First-principles data

LDA predicts that Al substituting for Si in Mg2Si [Pnma] (1 in 16) (remark: doubtful: it includes the strain energy of another functional's geometry) has a substitution energy of 0.91 eV.